| formula | space group | theory | result |
|---|---|---|---|
| Mg6Ag2Ga | Immm, #71 | DFT-r2SCAN | electrons per atom (filled shells, Ag 4d) 9.9; band centre from the Fermi level (filled shells, Ag 4d) -5.70 eV; electrons per atom (filled shells, Ga 4s) 1.7; band centre from the Fermi level (filled shells, Ga 4s) -6.33 eV; electrons per atom (filled shells, Ga 4p) 3.6; band centre from the Fermi level (filled shells, Ga 4p) -2.59 eV |
| BaCo12B6 | R-3m, #166 | DFT-r2SCAN | volume 10 Å³ per atom |
| BaZr(AsO4)2 | C2/m | DFT-r2SCAN | hole mass (along b) 2.2 m_e; hole mass (at 19° from [10−1]) 3.7 m_e; hole mass (at 14° from [101]) 42 m_e |
| HfPtSi | Pnma, #62 | DFT-r2SCAN | elastic constant (C44) 119 GPa; elastic constant (C55) 118 GPa; elastic constant (C66) 125 GPa |
| NbCoB | P21/m | DFT-r2SCAN | volume 11 Å³ per atom |
| Bi2O2S | Pnnm, #58 | DFT-r2SCAN | electrons per atom (filled shells, Bi 6s) 1.8; band centre from the valence band top (filled shells, Bi 6s) -9.10 eV; electrons per atom (filled shells, Bi 6p) 1.5; band centre from the valence band top (filled shells, Bi 6p) -4.02 eV; electrons per atom (filled shells, O 2p) 4.9; band centre from the valence band top (filled shells, O 2p) -3.54 eV |
| CH3O7PrS | P4_3, #78 | r2SCAN+rVV10 | electron mass (in the ab plane) 36 m_e; electron mass (along c) 2.6 m_e |
| Ba2Te2S5 | P-1, #2 | r2SCAN+rVV10 | elastic constant (C24) 8.5 GPa; elastic constant (C25) -2.6 GPa; elastic constant (C26) 1.5 GPa; elastic constant (C34) 8.4 GPa; elastic constant (C35) -2.5 GPa; elastic constant (C36) 0.1 GPa |
| Sr(NH3)2Br2 | C2/m | r2SCAN+rVV10 | formation energy -1.0 eV per atom |
| ZrCo4Zn8 | I4/mmm | DFT-r2SCAN | resistivity times mean free path along worst axis 26.3 ×10⁻¹⁶ Ω m²; spin polarisation of current 21 % |
| Sr2ZnZrSe5 | Cmc21 | r2SCAN+rVV10 | electrons per atom (filled shells, Zn 3d) 10; band centre from the valence band top (filled shells, Zn 3d) -6.44 eV; electrons per atom (filled shells, Zr 4d) 2.6; electrons per atom (filled shells, Se 4p) 5.0; band centre from the valence band top (filled shells, Se 4p) -2.16 eV |
| Y2PS | R-3m, #166 | DFT-r2SCAN | electrons per atom (filled shells, Y 4d) 2.0; electrons per atom (filled shells, P 3p) 4.0; band centre from the Fermi level (filled shells, P 3p) -3.39 eV; electrons per atom (filled shells, S 3p) 4.7; band centre from the Fermi level (filled shells, S 3p) -5.18 eV |